monoclinic WCrN2 (space group Cm, #8), substitutional molybdenum impurity at the chromium site (Mo(Cr)), 1 in 8; DFT (PBEsol); mean density of states in a window of roughly ±0.4 eV centred on E_F 0.498 states/eV per atom; spin polarisation of the electronic states near the Fermi level 5.13 %; net magnetic moment of the simulation cell (spin only) 1.718 Bohr magnetons; largest atomic spin magnetic moment 2.175 Bohr magnetons
CuTiGe (space group I4/mmm); SG4; mean density of states in a window of roughly ±0.4 eV centred on E_F 0.435 states/eV per atom
monoclinic Pd6Ba2BAs (space group C2/m, #12); DFT (PBEsol); mean density of states in a window of roughly ±0.4 eV centred on E_F 0.508 states/eV per atom
orthorhombic InMgCa (space group Pnma, #62), neutral calcium-on-magnesium antisite (Ca(Mg)), 24-atom cell; DFT (PBEsol); mean density of states in a window of roughly ±0.4 eV centred on E_F 0.648 states/eV per atom
CoPdAu2In (space group P3m1), neutral In-on-Au antisite (11-fold site), 30-atom cell; r2SCAN+rVV10; mean density of states in a window of roughly ±0.4 eV centred on E_F 0.459 states/eV per atom; net magnetic moment of the simulation cell (spin only) 0.100 Bohr magnetons; largest atomic spin magnetic moment 2.137 Bohr magnetons
TmH3 (space group P63/mmc), Eu substituting for Tm, 1 in 6; DFT (PBEsol); mean density of states in a window of roughly ±0.4 eV centred on E_F 1.401 states/eV per atom; spin polarisation of the electronic states near the Fermi level -63.84 %; net magnetic moment of the simulation cell (spin only) 14.92 Bohr magnetons; largest atomic spin magnetic moment 6.005 Bohr magnetons
HfPt7 (space group Fmmm); AM05; mean density of states in a window of roughly ±0.4 eV centred on E_F 0.847 states/eV per atom
trigonal CoRhSrO6 (space group P312, #149), neutral strontium self-interstitial (Sr(i)), 27-atom cell; DFT (PBEsol); mean density of states in a window of roughly ±0.4 eV centred on E_F 0.673 states/eV per atom; spin polarisation of the electronic states near the Fermi level -17.59 %; net magnetic moment of the simulation cell (spin only) 3.671 Bohr magnetons; largest atomic spin magnetic moment 0.631 Bohr magnetons
2H-NbS2, substitutional palladium impurity at the niobium site (Pd(Nb)), 1 in 8; GFN1-xTB (tight binding) (remark: doubtful: it relaxed to a cell whose proportions differ from the given one's by over 8%); mean density of states in a window of roughly ±0.4 eV centred on E_F 0.708 states/eV per atom
tetragonal Al5RuTaTi (space group P4/mmm, #123), neutral hydrogen interstitial (H(i)), 32-atom cell; HSE06 hybrid DFT; mean density of states in a window of roughly ±0.4 eV centred on E_F 0.431 states/eV per atom
UOS (space group P4/nmm), As substituting for S, 1 in 8; r2SCAN meta-GGA (remark: doubtful); mean density of states in a window of roughly ±0.4 eV centred on E_F 0.665 states/eV per atom; spin polarisation of the electronic states near the Fermi level 96.88 %
hexagonal Cr2W2CN3 (space group P-6m2, #187); optB86b-vdW; mean density of states in a window of roughly ±0.4 eV centred on E_F 0.576 states/eV per atom
rhombohedral CaSrF2 (space group R-3m, #166); OFR2 (remark: doubtful: the average over energy may be far from the value at the Fermi level itself, and can even change the other way); mean density of states in a window of roughly ±0.4 eV centred on E_F 0.311 states/eV per atom
cubic ZnPt6Sb (space group Fm-3m, #225), neutral zinc vacancy (V(Zn)), 32-atom cell; HSE06 hybrid DFT; mean density of states in a window of roughly ±0.4 eV centred on E_F 0.477 states/eV per atom
cubic Ru2TaMg (space group Fm-3m, #225), neutral magnesium-on-ruthenium antisite (Mg(Ru)), 32-atom cell; r2SCAN meta-GGA; mean density of states in a window of roughly ±0.4 eV centred on E_F 0.570 states/eV per atom
monoclinic Al2Au4Sr3 (space group C2/m, #12), neutral strontium self-interstitial (Sr(i)), 27-atom cell; HSE06 hybrid DFT; mean density of states in a window of roughly ±0.4 eV centred on E_F 0.451 states/eV per atom
trigonal CrTaN (space group P31m, #157), substitutional sulfur impurity at the nitrogen site (S(N)) (site 2 of 2), 1 in 9; HSE06 hybrid DFT; mean density of states in a window of roughly ±0.4 eV centred on E_F 0.396 states/eV per atom
triclinic Al7Cu (space group P1, #1), neutral aluminum vacancy (V(Al)) (next to 10 Al and 2 Cu), 32-atom cell; HSE03; mean density of states in a window of roughly ±0.4 eV centred on E_F 0.316 states/eV per atom
tetragonal Cu2Zr2GeSiSb2 (space group P-4m2, #115), neutral copper-on-zirconium antisite (Cu(Zr)), 32-atom cell; DFT-LDA; mean density of states in a window of roughly ±0.4 eV centred on E_F 0.319 states/eV per atom
WAl5 (space group P6322), Rh substituting for W, 1 in 8; r2SCAN meta-GGA; mean density of states in a window of roughly ±0.4 eV centred on E_F 0.211 states/eV per atom
tetragonal YSi3 (space group I4/mmm, #139), substitutional gadolinium impurity at the yttrium site (Gd(Y)) (site 1 of 2), 1 in 8; r2SCAN meta-GGA; mean density of states in a window of roughly ±0.4 eV centred on E_F 0.337 states/eV per atom; spin polarisation of the electronic states near the Fermi level -0.72 %; net magnetic moment of the simulation cell (spin only) 6.916 Bohr magnetons; largest atomic spin magnetic moment 7.035 Bohr magnetons
rhombohedral Au4Sc2MgSr (space group R-3m, #166), substitutional tungsten impurity at the scandium site (W(Sc)), 1 in 8; r2SCAN+SOC; mean density of states in a window of roughly ±0.4 eV centred on E_F 0.548 states/eV per atom
Zr2AgIn (space group P4/mmm), neutral Zr vacancy, 32-atom cell; HSE06 hybrid DFT; mean density of states in a window of roughly ±0.4 eV centred on E_F 0.636 states/eV per atom
La2Te5 (space group Cmcm), neutral Te vacancy (site 2 of 5), 28-atom cell; rVV10; mean density of states in a window of roughly ±0.4 eV centred on E_F 0.327 states/eV per atom